Calculated properties

[r2SCAN+rVV10] SiH(NMe2)3 adsorbed on hydroxylated hexagonal La2O3(0001), with 10.0 OH per nm², undissociated, 0.83 molecules/nm² (remark: one of several forms of this termination; the surface is metastable, as it has a lower form): shortest bond from adsorbate H to surface La = 2.40 Å, shortest bond from adsorbate Si to surface O = 1.74 Å, shortest hydrogen bond (O-H···N, from the surface's H to the acceptor) = 1.99 Å, largest change in Si-N bond length on adsorption = 0.085 Å, largest change in Si-H bond length on adsorption = 0.078 Å